{"formula": "NaNb3O8", "sg": "Pmmn", "xc": "HSE", "net spin moment [Bohr magnetons per atom]": 0.00}
{"formula": "Ta2W6CoAl", "sg": "P2/m", "xc": "r²SCAN", "remark": "the magnetic order is undecided", "net spin moment [Bohr magnetons per atom]": 0.00}
{"formula": "Y2Bi4S9", "sg": "C2/m, No. 12", "xc": "HSE06+D3", "net spin moment [Bohr magnetons per atom]": 0.00}
{"formula": "V7S8", "sg": "P-1, No. 2", "xc": "r²SCAN", "net spin moment [Bohr magnetons per atom]": 0.00}
{"formula": "Al2N", "sg": "P3m1, No. 156", "xc": "r²SCAN", "net spin moment [Bohr magnetons per atom]": 0.00}
{"formula": "Mn2FeGaAl2", "sg": "P4/mmm, No. 123", "xc": "r²SCAN", "remark": "the magnetic order is undecided", "net spin moment [Bohr magnetons per atom]": 0.00}
{"formula": "K2BeTiO4", "sg": "I-4", "xc": "r2SCAN+rVV10", "net spin moment [Bohr magnetons per atom]": 0.00}
{"formula": "SrSO4", "sg": "P21/c", "xc": "HSEsol", "net spin moment [Bohr magnetons per atom]": 0.00}